Calculated properties

orthorhombic calcium manganite by r2SCAN => lowest optical vibration at Γ 151 cm⁻¹
gadolinium bismuth oxide (GdBiO$_{3}$) [R$\bar{3}$] by r2SCAN => lowest optical vibration at Γ 102 cm⁻¹
calcium ruthenium vanadium oxide (Ca$_{24}$Ru$_{5}$VO$_{36}$) [P$\bar{3}$] by r2SCAN => lowest optical vibration at Γ 110 cm⁻¹
Nd3FeO6 [Cmc21] by r2SCAN => lowest optical vibration at Γ 73 cm⁻¹
arsenic dioxide (AsO$_{2}$) [Pnma] by r²SCAN+rVV10 => lowest optical vibration at Γ 48 cm⁻¹, highest vibration at Γ, with the longitudinal shift 967 cm⁻¹, static permittivity across the layers 5.64
barium phosphide (Ba$_{5}$P$_{4}$) [Pnma] by r²SCAN+rVV10 => lowest optical vibration at Γ 10 cm⁻¹, highest vibration at Γ, with the longitudinal shift 368 cm⁻¹
Hg$_{2}$SiO$_{4}$ [Pbcn] by r²SCAN+D4 => lowest optical vibration at Γ 40 cm⁻¹, highest vibration at Γ, with the longitudinal shift 980 cm⁻¹, static permittivity across the layers 8.18
Ag$_{2}$MgGeSe$_{4}$ [I$\bar{4}$] by r²SCAN+rVV10 => lowest optical vibration at Γ 14 cm⁻¹, highest vibration at Γ, with the longitudinal shift 306 cm⁻¹